[PBEsol] orthorhombic Ba2ScNbO6 [Pmm2], +1.2% biaxial strain parallel to (010): lattice parameter a = 4.133 Å, lattice parameter b = 8.161 Å, unit-cell parameter c = 4.187 Å, mass density = 5.978 g cm⁻³, average distance from each atom to its closest neighbor = 2.144 Å, maximum first-shell bond length around oxygen = 2.169 Å
[PBE+D3(BJ)] rhombohedral PbMnI4 [R-3m], +0.5% biaxial strain parallel to (0001): lattice parameter a = 4.283 Å, unit-cell parameter c = 41.68 Å, mass density = 5.793 g cm⁻³, average distance from each atom to its closest neighbor = 3.069 Å, d_min(Pb–first shell) = 3.207 Å, maximum first-shell bond length around lead = 3.207 Å
[PBE+D3(BJ)] moncheite (platinum ditelluride): lattice parameter a = 4.054 Å, unit-cell parameter c = 5.073 Å, mass density = 10.36 g cm⁻³, average distance from each atom to its closest neighbor = 2.705 Å; vs experimental value: a = 4.01, c = 5.201 Å (CdI2 type), density 10.16 g/cm³ (moncheite)
[PBEsol] Fe2STe, sheet, +1.2% uniaxial strain in its plane, at right angles to a shortest lattice vector (remark: doubtful): lattice parameter a = 3.658 Å, lattice parameter b = 7.226 Å, average distance from each atom to its closest neighbor = 2.200 Å, thickness t measured between outermost atomic centres = 3.245 Å, d_min(S–first shell) = 2.113 Å, maximum first-shell bond length around sulfur = 2.157 Å